compound, system, functional, remark, result
amorphous HfO2 with 6.7 OH per nm², "inhibitor layer of (dimethylamino)dimethyl(octyl)silane (bound by SiMe2(nOct)(NMe2) + H* → SiC10H23* + C2H7N), 1.19 nm² cell", optB88-vdW//r2SCAN+rVV10, r2SCAN+rVV10 missed its lab check on layers' densities and losses; one patch of a glass that a learned potential made; sensitive to the site; this layer may not form, mean reaction energy of the molecules added between 0 and 0.8 per nm² -1.95 eV
a-SiO₂ with an OH site density of 4.1 sites/nm², "HfCl4 adsorbed on a full inhibitor layer of benzoic acid (bound by PhCOOH + OH* → C7H5O2* + H2O; 3.4 per nm²), less one molecule per cell,, A = 1.45 nm² per cell", r2SCAN+rVV10, one patch of a glass that a learned potential made; the slab has a lower form, "shortest hafnium–oxygen distance, from the molecule to an inhibitor 2.20 Å; height of the precursor's Hf relative to the undisturbed layer's topmost non-H atom -1.4 Å; adsorbate net charge from Bader analysis -0.10 e"
clean (100)-oriented TiN surface, "reaction RuCpEt(CO)2 → Ru(C5H5)(CO)2* + Et* (RuCpEt(CO)2 = dicarbonyl(cyclopentadienyl)(ethyl)ruthenium) at a full inhibitor layer of acetylacetone (enol) (bound by Hacac → C5H7O2* + ½ H2; 3.4 per nm²), less one molecule per cell,, A = 1.78 nm² per cell", optB88-vdW//r2SCAN+rVV10, not checked against measurements, "reaction energy before product desorption, relative to the separated reactants -0.94 eV"
bare Cu(111), "(2,4-dimethylpentadienyl)(ethylcyclopentadienyl)ruthenium adsorbed on a full inhibitor layer of acetylacetone (enol) (bound by Hacac → C5H7O2* + ½ H2; 2.7 per nm²), 1.48 nm² cell, gas at 10 Pa", transition-state theory on optB88-vdW//r2SCAN+rVV10, not checked against measurements; with estimated vibrations, "log10 of the equilibrium fractional coverage by the intact molecule at 250 °C, ignoring reactions -8.1"
clean (110)-oriented RuO₂ surface, "reaction Hf(NMe2)4 → C8H23HfN4* + H* (by C-H scission; Hf(NMe2)4 = tetrakis(dimethylamido)hafnium), 1.18 nm² slab cell, gas phase at 10 Pa", transition-state theory on r2SCAN+rVV10, this method missed its lab check on sticking probabilities; r2SCAN+rVV10's magnetism here may be an artefact; with estimated vibrations, log10 of the pre-exponential factor for the reaction from the adsorbed state in s⁻¹ at 250 °C 13.0; log10(k/s⁻¹) from the adsorbed state at 250 °C 10.5
clean tungsten (110) surface, "reaction C2H6Si* → CH3* + CH3Si* at a full inhibitor layer of dichlorodimethylsilane (bound by SiMe2Cl2 → SiC2H6* + 2 Cl*; 2.0 per nm²), A = 1.48 nm² per cell", RPBE//r2SCAN+rVV10, r2SCAN+rVV10 missed its lab check on layers' densities and losses; other bonds change too, reaction barrier 0.38 eV
clean ruthenium (0001) surface, "dicobalt hexacarbonyl tert-butylacetylene adsorbed on a full inhibitor layer of aniline (bound by aniline → C6H6N* + ½ H2; 1.9 per nm²), A = 1.57 nm² per cell", transition-state theory on r2SCAN+rVV10, not checked against measurements; with estimated vibrations, "Arrhenius E_des for intact molecular desorption at 250 °C 1.06 eV; log10(ν_des / s⁻¹) for desorption of the intact molecule at 250 °C 18.9; 150 °C rate constant for desorption as the intact molecule, as log10(k/s⁻¹) 6.3; 250 °C rate constant for desorption as the intact molecule, as log10(k/s⁻¹) 8.7; 350 °C rate constant for desorption as the intact molecule, as log10(k/s⁻¹) 10.3"
rutile SnO₂(110) bearing 4.7 on-top (terminal) OH and 4.7 bridging OH per square nanometre, "reaction O-H* + Ru(EtCp)2 → O-Ru(EtCp)* + EtCpH (Ru(EtCp)2 = bis(ethylcyclopentadienyl)ruthenium), A = 1.29 nm² per cell", optB88-vdW//r2SCAN+rVV10, r2SCAN+rVV10 missed its lab check on barriers; an electron probably moves on adsorption; sensitive to the slab's thickness, energy barrier with respect to the adsorbed state 2.02 eV
β-Si3N4(0001) with 6.0 Si-H and 6.0 NH per nm², "tricarbonyl(2,3-dimethylbutadiene)ruthenium adsorbed, 1.50 nm² cell", r2SCAN+rVV10, not checked against measurements, non-dissociative adsorption energy (negative if bound) -0.63 eV
a-WO₃ surface (4.1 OH nm⁻²) representing the native oxide of tungsten, "H2 adsorbed on a full inhibitor layer of 3-hexyne (bound by hexyne + H* → C6H11*; 2.7 per nm²), A = 1.46 nm² per cell", r2SCAN+rVV10, one patch of a glass that a learned potential made, min. d(H···H) between adsorbate and surface 2.29 Å; adsorbate net charge from Bader analysis 0.01 e
"model native oxide of Mo: a-MoO₃, 4.1 OH nm⁻²", "reaction O-[C4H12NSi]* + Hf(NMe2)4 → O-Hf(NMe2)3* + [C4H12NSi]NMe2 (Hf(NMe2)4 = tetrakis(dimethylamido)hafnium) at a full inhibitor layer of bis(dimethylamino)dimethylsilane (bound by SiMe2(NMe2)2 + H* → SiC4H12N* + C2H7N; 2.0 per nm²), less one molecule per cell,, A = 1.46 nm² per cell", optB88-vdW//r2SCAN+rVV10, "not checked against measurements; a structure isn't fully relaxed; from a constrained structure, not a true saddle; its electronic state is in doubt; may be too low, as electrons probably enter the slab's coarsely sampled conduction band; one patch of a glass that a learned potential made", E_TS − E(separated reactants) -0.18 eV; energy barrier with respect to the adsorbed state 1.95 eV
bare Mo(110), "reaction MoCl5 → MoCl4* + Cl* at a full inhibitor layer of butyltrihydroxysilane (bound by Si(nBu)(OH)3 → SiC4H11O3* + ½ H2; 5.2 per nm²), 1.54 nm² cell", r2SCAN+rVV10, "includes a rearrangement of the surface; the inhibitors move aside, over an unknown barrier; the reference layer relaxed to a lower form", shorter reacting Mo–Cl bond distance at the saddle point 2.48 Å; reacting Mo-Cl distance at the transition state (longer of two) 2.78 Å; saddle-point distance d_TS between the reacting Mo atoms 3.26 Å